* Pd3AgPt8Ge4 in Cm: PBEsol calculated band gap 0.00 eV
* Al4Co2Ir(0001) slab in R-3m, 19.4 Å film: HSE12s calculated band gap 0.00 eV
* RhRuMgSi(110) slab in F-43m, 10.5 Å film: HSE06 calculated band gap 0.00 eV
* PdBaS6 in P-1: HSE06 calculated band gap 1.88 eV